First-principles data

| crystal | symmetry | system | method | remark | result |
|---|---|---|---|---|---|
| ScNi2Ag | #123 | lutetium substitutional on scandium, 25% Lu doping | PBEsol | doubtful: differences from other cells or methods may come from unequal k-meshes, smearings or other settings | electronic DOS in a window of about ±0.4 eV centered on the Fermi energy 0.391 states/eV per atom |
| ZnIn2SnAs4 | I-42m | Cd substituting for Zn, 1 in 4 | LDA | doubtful: it includes the strain energy of another functional's geometry | ΔE_sub 0.26 eV |
| FeCo3Ga4 | #123 | tin substitutional on gallium (next to 4 Co and 4 Fe), 1 of 16 replaced | PBEsol | - | ΔE_sub 1.04 eV |
| Ti6Al3C2N | #182 | - | PBEsol | - | theoretical energy gap 0.00 eV |